With PBEsol, we obtain for Na2H in P-3m1 an electronic DOS in a window of about ±0.2 eV centered on the Fermi energy of 0.187 states/eV per atom and an average Fermi velocity of 7.341 10⁵ m/s.
When YCo5 (P6/mmm) is measured, the ordered moment is 1.74 μB (CaCu5 type, for Co, neutron diffraction). Calculations on CaCu5-type YCo$_{5}$ with rev-vdW-DF2 yield an electronic DOS in a window of about ±0.2 eV centered on the Fermi energy of 1.625 states/eV per atom, a spin polarization near the Fermi level of -74.59 % and a max. atomic spin moment m$_{s}$ of 1.429 μ_B.
With PBEsol, we obtain for ScRu in Pm-3m (on the lattice of TiRu) an electronic DOS in a window of about ±0.2 eV centered on the Fermi energy of 0.715 states/eV per atom and an average Fermi velocity of 6.203 10⁵ m/s.
Calculations on ZrTiN in Cmmm (-1% uniaxial strain along [010]) with PBE yield an electronic DOS in a window of about ±0.2 eV centered on the Fermi energy of 0.531 states/eV per atom, a ΔE vs. the undeformed cell of 1.456 meV atom⁻¹ and a longitudinal stress in uniaxial tension (+) or compression (−) of -3.339 GPa.
Calculations on LiCd in P4/mmm (on the lattice of LiZn) with PBE+D3(BJ) yield an electronic DOS in a window of about ±0.2 eV centered on the Fermi energy of 0.248 states/eV per atom and an average Fermi velocity of 12.26 10⁵ m/s.
With PBEsol, we obtain for ZrTiSi4 in F222 (+2.4% uniaxial strain along [100]) an electronic DOS in a window of about ±0.2 eV centered on the Fermi energy of 0.356 states/eV per atom.
Calculations on RuCuAl2 in P4/mmm with rev-vdW-DF2 yield an electronic DOS in a window of about ±0.2 eV centered on the Fermi energy of 0.300 states/eV per atom and an average Fermi velocity of 6.638 10⁵ m/s.
With PBE, we obtain for Au4Li in R-3m an electronic DOS in a window of about ±0.2 eV centered on the Fermi energy of 0.282 states/eV per atom.
Calculations on NiAs-type MoN in P6$_{3}$/mmc with LAK yield an electronic DOS in a window of about ±0.2 eV centered on the Fermi energy of 0.462 states/eV per atom and an average Fermi velocity of 7.157 10⁵ m/s.
Calculations on WVS2Se2 in P3m1 with PBEsol yield an electronic DOS in a window of about ±0.2 eV centered on the Fermi energy of 0.432 states/eV per atom, a spin polarization near the Fermi level of -21.61 % and a max. atomic spin moment m$_{s}$ of 0.404 μ_B.
With PBEsol, we obtain for PtNiSi$_{2}$ in Pmc2$_{1}$ an electronic DOS in a window of about ±0.2 eV centered on the Fermi energy of 0.231 states/eV per atom.
With PBE, we obtain for SrNb$_{3}$C$_{6}$ in R3m (fixed SrNb$_{3}$O$_{6}$ cell) an electronic DOS in a window of about ±0.2 eV centered on the Fermi energy of 0.280 states/eV per atom.
Calculations on TaZn$_{3}$ in Pm$\bar{3}$m with WC yield an electronic DOS in a window of about ±0.2 eV centered on the Fermi energy of 0.311 states/eV per atom and an average Fermi velocity of 5.994 10⁵ m/s.
Calculations on TaSiCSn in Pmm2 (external pressure of 10 GPa) with PBE yield an electronic DOS in a window of about ±0.2 eV centered on the Fermi energy of 0.486 states/eV per atom and an average Fermi velocity of 4.199 10⁵ m/s.
Calculations on AgNi in P4/mmm (-1.2% uniaxial strain along [001]) with r2SCAN yield an electronic DOS in a window of about ±0.2 eV centered on the Fermi energy of 1.046 states/eV per atom, an average Fermi velocity of 3.431 10⁵ m/s, a spin polarization near the Fermi level of -67.56 % and a max. atomic spin moment m$_{s}$ of 0.413 μ_B.
Calculations on InGaTe$_{2}$ in R$\bar{3}$m with revPBE+D3 yield an electronic DOS in a window of about ±0.2 eV centered on the Fermi energy of 0.428 states/eV per atom and an average Fermi velocity of 9.141 10⁵ m/s.
Calculations on HfZrNbSe$_{6}$ in P3m1 (fixed HfZrNbS$_{6}$ cell) with vdW-DF2 yield an electronic DOS in a window of about ±0.2 eV centered on the Fermi energy of 0.364 states/eV per atom.
Calculations on Fe$_{2}$Co$_{2}$N in P4/mmm (under biaxial strain of +1.6% in the (001) plane) with LDA yield an electronic DOS in a window of about ±0.2 eV centered on the Fermi energy of 1.045 states/eV per atom, a spin polarization near the Fermi level of -27.07 % and a max. atomic spin moment m$_{s}$ of 2.267 μ_B.
As measured, Fe2As (P4/nmm) has an ordered moment of 2.05 μB (for Fe, 290 K, Fe II site). Calculations on Fe2As in P4/nmm with LDA yield an electronic DOS in a window of about ±0.2 eV centered on the Fermi energy of 1.113 states/eV per atom, a spin polarization near the Fermi level of -58.47 % and a max. atomic spin moment m$_{s}$ of 2.052 μ_B.
Calculations on Ta$_{4}$VN$_{5}$ in P$\bar{6}$m2 with WC yield an electronic DOS in a window of about ±0.2 eV centered on the Fermi energy of 0.070 states/eV per atom.
With LDA, we obtain for CoRhAs in P$\bar{6}$2m an electronic DOS in a window of about ±0.2 eV centered on the Fermi energy of 1.258 states/eV per atom, a spin polarization near the Fermi level of -83.48 % and a max. atomic spin moment m$_{s}$ of 0.995 μ_B.
With revTPSS, we obtain for Ge5C3 in P3m1 (at 4 GPa) an electronic DOS in a window of about ±0.2 eV centered on the Fermi energy of 0.311 states/eV per atom.
With rev-vdW-DF2, we obtain for TiNbAlC in P$\bar{6}$m2 (under biaxial strain of +0.8% in the (0001) plane) an electronic DOS in a window of about ±0.2 eV centered on the Fermi energy of 0.350 states/eV per atom, a ΔE vs. the undeformed cell of 1.984 meV atom⁻¹ and a mean in-plane stress σ$_{∥}$ (positive = tensile) of 2.637 GPa.
With r2SCAN, we obtain for MnCoNi2 in F-43m an electronic DOS in a window of about ±0.2 eV centered on the Fermi energy of 0.910 states/eV per atom, an average Fermi velocity of 2.449 10⁵ m/s, a spin polarization near the Fermi level of -70.02 % and a max. atomic spin moment m$_{s}$ of 3.476 μ_B.